DFT results

The (110) surface plane of InBTeF4 (F-43m) (13.6 Å thick film) was studied in PBE (remark: doubtful: the cells may differ in a second way, such as a distortion that only some of them made, so their differences needn't come from the stated change), where its average nearest-neighbor distance equals 1.774 Å, its vertical distance between the film's topmost and bottommost nuclei equals 21.67 Å and its min. internuclear distance equals 1.349 Å.
Within PBE, Na2LiN3C3O3 (Cm) is found to have a volumetric mass density of 1.778 g/cm3, an average nearest-neighbor distance of 1.490 Å, an a of 6.194 Å, a lattice parameter b of 10.76 Å, a unit cell dimension c of 5.426 Å and a conventional-cell β of 112.4 °.
Within r2SCAN, the (010) surface of HfZrSi2 (Pmc21) (5.2 Å film) is found to have a N(E) within ~0.2 eV of EF of 0.920 states/eV per atom.
Within HSE06@PBE, a two-dimensional structure of AgAlCl4 (C2/m) (2 layers thick) is found to have a computed Eg of 4.65 eV.